First-principles data

Compound; Symmetry; Functional; Density of states within about 0.2 eV of the Fermi energy [states/eV per atom]
Y2Ir2In; Immm, orthorhombic; SCAN+rVV10; 0.680
C49 hafnium digermanide; -; r2SCAN+SOC; 0.265